* wurtzite AlN, Mg_Al–Ge_Al complex, charge -1, spin 1/2, about C1 symmetry, nucleus: Al with 4 N at 1.86 to 1.91 Å, 3.15 Å from the atom with the most spin: HSE (remark: this charge is never the stable one; rough, as it's sensitive to the k-mesh; the isotropic part lacks core polarization) a_iso(²⁷Al) 10.9 MHz, ²⁷Al anisotropic hyperfine constant b (A∥ = a + 2b) 1.26 MHz